Simulation summary

Task: estimate the rev-vdW-DF2//r²SCAN+rVV10 result for the reaction O-Si(SiCl3)Cl2* + H2O2 → O-Si(SiCl3)Cl(OOH)* + HCl (co-reactant's ligand exchange; following O-H* + Si2Cl6 → O-Si(SiCl3)Cl2* + HCl; the grafted Si is bonded to one O of the surface; SiCl3 = trichlorosilyl) on (101) surface of α-cristobalite SiO$_2$ with 4.9 Q³ silanols per nm² (in-plane supercell area of 1.63 nm²) (remark: not checked against measurements).
Answer: initial-state adsorption energy ΔE$_{ads}$ (negative if energetically favourable) -0.63 eV, energy of the separated products relative to the separated reactants -0.05 eV, net energy change from isolated reactants to isolated products at the most favorable site examined -0.25 eV, relative energy of the adsorbed product state before desorption (separated reactants = 0) -0.44 eV and desorption energy E$_{des}$ of the gaseous product 0.39 eV

Task: estimate the RPBE//r²SCAN+rVV10 result for the reaction GeH3SiH3(g) + H* → GeH3* + SiH4(g) (exchange with a surface group; the molecule's Ge atom gives one of its own H atoms to the leaving group, and takes the surface's) at a surface Ge atom on Ge(001) surface with a 2×1 surface unit cell and H termination (A = 2.56 nm² per surface cell) (remark: not checked against measurements).
Answer: binding energy before reaction (negative if bound) 0.37 eV, overall reaction energy, from separated reactants to separated products -0.22 eV, energy change from separated reactants to products still adsorbed on the surface -0.04 eV and E$_{des}$ of the gaseous product -0.18 eV